With PBEsol on HSE06 geometries, we obtain for a pair made of a substitutional boron dopant and a substitutional germanium dopant in cubic diamond (carbon) (charge 0, spin 1/2, about C3v symmetry, nucleus: C with 4 C at 1.53 to 1.55 Å, 2.29 Å from the atom with the most spin, mean of 3 alike) an isotropic ¹³C hyperfine coupling a of 20.2 MHz, an axial ¹³C hyperfine coupling b (A∥ = a + 2b) of 5.42 MHz and a net spin on the atom (in its Voronoi cell) of 0.041 electrons.

Calculations on a technetium atom occupying a silicon lattice site in 4H-silicon carbide (4H polytype, charge +1, spin 1, on the quasi-cubic site of Si, about C3v symmetry, nucleus: C with 3 Si at 1.90 Å and 1 Tc at 1.99 Å, 1.99 Å from the atom with the most spin) with r²SCAN on HSE06 geometries (remark: in a test radical the isotropic part was over 25% off the all-electron value) yield an isotropic ¹³C hyperfine coupling a of -8.69 MHz and an axial ¹³C hyperfine coupling b (A∥ = a + 2b) of -1.03 MHz.

With DD-PBE0 on HSE06 geometries, we obtain for a pair made of a carbon atom occupying an oxygen lattice site and a zirconium atom occupying a hafnium lattice site in monoclinic hafnium oxide (charge +1, spin 1/2, on the O site with 3 Hf at a mean 2.08 Å, about C1 symmetry, nucleus: C with 1 O at 1.45 Å, 1 Zr at 2.14 Å and 1 Hf at 2.21 Å, part of the defect and with the most spin) an isotropic ¹³C hyperfine coupling a of 90.6 MHz, an axial ¹³C hyperfine coupling b (A∥ = a + 2b) of 63.2 MHz and a net spin on the atom (in its Voronoi cell) of 0.710 electrons.

Calculations on a pair made of a carbon atom occupying an oxygen lattice site and an yttrium atom occupying an aluminum lattice site in sapphire (alumina) (charge -1, spin 1/2, about C1 symmetry, nucleus: C with 3 Al at 1.89 to 1.96 Å and 1 Y at 2.20 Å, part of the defect and with the most spin) with r²SCAN on HSE06 geometries (remark: in a test radical the isotropic part was over 25% off the all-electron value) yield an isotropic ¹³C hyperfine coupling a of 96.0 MHz and an axial ¹³C hyperfine coupling b (A∥ = a + 2b) of 67.4 MHz.

With hybrid DFT (HSE06), we obtain for a pair made of a carbon atom occupying a silicon lattice site and potassium in an interstitial position in alpha-quartz silica (charge 0, spin 1/2, about C1 symmetry, nucleus: C with 3 O at 1.31 to 1.38 Å and 1 K at 3.04 Å, part of the defect and with the most spin) an isotropic ¹³C hyperfine coupling a of 479 MHz, an axial ¹³C hyperfine coupling b (A∥ = a + 2b) of 69.9 MHz, a net spin on the atom (in its Voronoi cell) of 0.667 electrons, a net s spin on the atom (in its PAW sphere) of 0.073 electrons and a net p spin on the atom (in its PAW sphere) of 0.342 electrons.